First-principles data

Task: estimate the HSE06+D3 result for a freestanding sheet of SrS₂O₆ in R3, no. 146 (4-layer-thick film).
Answer: cleavage energy 0.10 J/m²